Calculated properties

water interstitial (H2O or 2 OH) in amorphous In-Ga-Zn oxide of atomic ratio In:Ga:Zn = 1:1:4, mean over sites beside voids, Fermi level at the conduction band minimum, against water vapour; HSE06 (relaxed in HSE06) (remark: a learned potential made the glass; not checked against measurements, and a related check on crystals missed; without dispersion); E_f for the molecularly incorporated configuration, charge 0: -0.40 eV
surface reaction CHCHCCHCH2CHC* + O* ⟶ CCHCH2CHCCHC* + OH* on the Pt(111) slab; harmonic transition-state theory on rev-vdW-DF2 (remark: this method missed its lab check on barriers); log10 of the forward rate constant in s⁻¹ at 200 °C, per site at unit coverages: -2.3; log10 of the forward rate constant in s⁻¹ at 300 °C, per site at unit coverages: 0.5; log10 of the forward rate constant in s⁻¹ at 400 °C, per site at unit coverages: 2.4; lg(k_rev/s⁻¹) at 300 °C, site-normalised, unit coverages: 2.3
zinc-blende SiC, scandium substituting for silicon, 3C polytype, charge 0, spin 1/2, about C3v symmetry, nucleus: Si with 4 C at 1.84 to 1.90 Å, 3.86 Å from the atom with the most spin, mean of 6 alike; HSE06; ∫(ρ↑ − ρ↓) dV over the atom's Voronoi cell: 0.000 electrons
fully passivated Si(100)-2×1 with one OH on each dimer atom along one side of the row and one H on each along the other, band of the bend of SiH bonded to three Si (4 modes per cell) at the reacting site after the step O-H* + O-MoO2Cl* → (O)2MoO2* + HCl (earlier: MoO2Cl2 binds at O-H and loses Cl as HCl), 1.2 nm² cell; PBEsol (remark: not checked against measurements; the product may have lower forms; rough, from few k-points); in-plane infrared intensity I_x + I_y per cell: 1100 km/mol
fluorinated anatase TiO2(101) with 5.2 terminal and 5.2 bridging F per nm², after replacement of 0.9 O per nm² by 2 F each, 1.16 nm² cell; HSE06//r²SCAN+rVV10 (remark: a rebuilt layer, which a real surface needn't reach); vacuum potential energy step change from the unmodified surface, relative to the deep-slab potential: -0.31 eV
hexagonal GeO2, missing germanium atom, net spin 0 μB at charge -2 and 1 μB at charge -3, in a metastable form at charge -2; r2SCAN (remark: one charge is never the lowest (negative U); an unsure charge correction; this method missed its lab check); (3-/2-) defect level above the top of the valence band: 3.80 eV; (3-/2-) defect level below the bottom of the conduction band: 0.42 eV
tungsten oxide (WO3) (P21/c, monoclinic), beryllium substituting for tungsten; r2SCAN; unpaired-electron count n_unp at a net charge of +2: 0.0; unpaired-electron count n_unp at a net charge of +1: 1; unpaired-electron count n_unp at a net charge of 0: 0.0; unpaired-electron count n_unp at a net charge of -4: 0.0
bare Ge(001)-2×1 surface, reaction In (second layer) + Ge (top layer) → In (top layer) + Ge (second layer) (direct exchange between the top two layers; the two bonded atoms swap places directly, with no adatom or vacancy to help), 2.56 nm² cell; transition-state theory on rev-vdW-DF2//r²SCAN+rVV10 (remark: not checked against measurements; the reference surface relaxed to a lower form); log₁₀ of the first-order rate constant for barrier crossing at 300 °C, in s⁻¹: 9.1; log₁₀ of the first-order rate constant for barrier crossing at 400 °C, in s⁻¹: 9.7; log₁₀ of the first-order rate constant for barrier crossing at 500 °C, in s⁻¹: 10.2
thermal atomic layer deposition of nickel on Ni(111) from cyclopentadienylnickel nitrosyl, then NH3, then H2, doses: 10 Pa for 2 s then 100 Pa for 10 s then 100 Pa for 10 s, with 5 s purges; a mean-field microkinetic model on optB88-vdW//rev-vdW-DF2 (worse than guessing on published processes) (remark: this model missed its lab check; the model has no sink for the precursor's carbon, so any that stays limits growth; no growth of Ni; that may be false, as this functional puts deposition too far uphill); net growth per cycle (GPC) of Ni at 100 °C: 0.00 atoms/nm²
platinum silicide (PtSi) (Pnma, orthorhombic), free-standing [100] NW (diameter 1.17 nm), 40 atoms per repeat, as Pt20Si20, 300 K, current along the wire; RPBE on rescaled r²SCAN geometries (remark: not checked against measurements; partly reconstructed from the ideal cut); ballistic conductance at -0.2 eV relative to the Fermi level: 5.01 G₀; ballistic conductance at -0.1 eV relative to the Fermi level: 4.22 G₀; ballistic conductance at +0.1 eV relative to the Fermi level: 5.19 G₀; ballistic conductance at +0.2 eV relative to the Fermi level: 4.15 G₀
bare m-HfO2(001) surface, C atom (bonded to 3 C and Ru) of intact adsorbed Ru(EtCp)2, coverage 0.95 per nm²; r²SCAN on r²SCAN+rVV10 geometries (remark: the surface is metastable, as it has a lower form; partly dissociated, with a bond stretched by over 18%; a bond of the surface opens); ground-state partial charge on C from Bader analysis: -0.07 e; final-state partial charge on C from Bader analysis, including the charge of the core hole: -1.14 e; number of electrons gained by the adsorbate on core-hole formation from Bader analysis, which overestimates the charge transfer: 0.21
O vacancy with added H near the amorphous La2O3/amorphous SiO2 interface, 1.6 Å into the amorphous SiO2 from interface 1; r2SCAN (remark: one site in one model; a nearby site is lower; a lower state of another sort isn't counted; the passivant doesn't stay bonded at the defect; its depth differs with its charge; not checked against measurements); binding energy E_b referenced to an isolated H atom, positive for a bound state, with the defect charge unchanged at +1: 4.85 eV
orthorhombic Hf0.5Zr0.5O2 film between (001)-oriented tungsten electrodes, with 6.0 extra oxygen atoms per square nanometer, added F atom (bonded to 2 Zr at 2.09 to 2.10 Å with an angle of 142°; 2.5 Å into the orthorhombic Hf0.5Zr0.5O2 from the electrode's outer plane that the polarization points towards) at interstitial F (2.5 Å into the orthorhombic Hf0.5Zr0.5O2 from the electrode's outer plane that the polarization points towards) in a stack; PBEsol ΔSCF on r²SCAN geometries (remark: atoms' shifts narrowly missed their lab check; one small model of the interface; the stack has a lower, rebuilt form; includes a wider rearrangement of the stack; the oxide's binding energies are probably too high); Fermi-level-referenced F 1s binding energy (calibrated with one measured line): 685.20 eV
Ru(0001), with a full layer of H in fcc hollows, Si atom (in a molecule with no bond to the surface; bonded to 2 N and 2 C) of intact adsorbed SiMe2(NMe2)2, coverage 0.99 per nm²; RPBE ΔSCF on r²SCAN+rVV10 geometries (remark: its lab check passed, but had no case like this; at best metastable, as a reacted form is lower; the hole is probably overscreened in this small cell); Si 2p3/2 core-level binding energy relative to E_F (calibrated against one experimental peak): 100.71 eV
short-circuited TiN(111)/Al0.67Sc0.33N(0001)/TiN(111) capacitor with a wurtzite film and Ti-terminated electrodes, 8 cation planes thick, ordered alloy with zigzag chains of the rarer cation, rock-salt TiN strained to fit the film, single domain, with In in place of all the outermost cations at its top interface, polarized away from the top interface; PBEsol on r²SCAN+rVV10 geometries (remark: not checked against measurements; the electrode is strained by up to 5.6%; an interface reacted); n-type Schottky barrier shift at the top interface with respect to the stoichiometric case: 1.01 eV
zinc-blende ZnSe (F-43m, cubic), chlorine substituting for selenium neighboring indium substituting for zinc, charge 0, Cs symmetry; HSE06 at r²SCAN's lattice (remark: the structure may be metastable in r2SCAN); average Cl–Zn bond length (2 bonds of the defect Cl, 64-site supercell, single k-point): 2.365 angstrom